Q: What does DFT-HSE06 give for a complex of a F interstitial and Sn at a substitutional site in diamond cubic silicon [Fd-3m, cubic] (charge 0, spin 1/2, about Cs symmetry, nucleus: Si with 4 Si at 2.33 to 2.37 Å, 3.22 Å from the atom with the most spin, mean of 2 alike) (remark: this charge is never the stable one; probably depends on the cell's size; the isotropic part lacks core polarization)?
A: The isotropic ²⁹Si hyperfine coupling a is -29.2 MHz and the axial ²⁹Si hyperfine coupling b (A∥ = a + 2b) is 0.54 MHz.